## uncovered (111) face of iridium, surface Ir atom (bonded to 9 Ir, and to Ge of the adsorbate; 0.1 Å above the adsorbate-free surface's top heavy atom) beside the adsorbed product of the step GeH4 → GeH3* + H*, θ = 0.98 nm⁻²
r2SCAN+rVV10 results
remark: the product may have lower forms
d$_{min}$(Ir–Ir): 2.71 angstrom
maximum Ir–Ir bond length: 2.74 angstrom
substrate–adsorbate bond distance d(Ir–Ge): 2.47 angstrom